Simulation summary

Task: estimate the r2SCAN+rVV10 result for a Sn atom (bonded to 4 N) of intact adsorbed Sn(NMe2)4 on surface-fluorinated (-111)-oriented monoclinic HfO2 (fluorine areal density 18.3 nm⁻²) (surface coverage 0.76 nm⁻²) (remark: the surface is metastable, as it has a lower form; a bond of the surface opens).
Answer: shortest bond length Sn-N 2.01 Å, longest bond length Sn-N 2.14 Å and height above the adsorbate-free surface's top heavy atom 3.2 Å